Simulation summary

We ran r2SCAN+rVV10 on interstitial C at the coincidence interface of Al3Sc(111) with two sheets of graphene (one solute atom per 0.87 nm², matched at 3:16 surface cells, rotated by 30°, graphene strained by 1.8% and 1.8%) (remark: not checked against measurements; an idealized interface, with no sites tried inside the graphene; may not be fully relaxed) and found that its free-surface segregation energy from an interstitial site in bulk Al3Sc (negative if bound) (solute on the Al3Sc fracture surface) is -0.63 eV.
When interstitial C at the coincidence interface of Al3Sc(111) with Ti-terminated TiN(111) (one solute atom per 0.87 nm², matched at 1:4 surface cells, rotated by 0°, TiN strained by -3.4% and -3.4%) is calculated with DFT-r2SCAN (remark: not checked against measurements; an idealized interface, with no sites tried inside the TiN; the conductor would break within itself first), the free-surface segregation energy from an interstitial site in bulk Al3Sc (negative if bound) (solute on the Al3Sc fracture surface) is -0.65 eV.